* Ba4N2FBr (R-3m): PET-MAD-S 1.6 (machine-learned potential) heat of formation -1.77 eV/atom